First-principles data

r2SCAN+D3 gives Ag3CuS2 (I4_1/amd, No. 141) a calculated least direct gap of 0.33 eV. In experiments on it, the band gap is 1.05 eV (tetragonal, 298 K, direct, approximate value).
rev-vdW-DF2 predicts that Mn3O4 (I4_1/amd, No. 141) has a bulk modulus of 129 GPa. Measurements on it find a bulk modulus of 137 GPa (hausmannite, powder, isothermal, pressure derivative assumed 4, static compression).
r2SCAN, corrected for spin-orbit coupling gives EuIr2Si2 (I4/mmm) a formation energy of -1.04 eV per atom.
HSEsol predicts that LaNi12B6 (Cmc2_1, No. 36) has a formation energy of -0.39 eV per atom.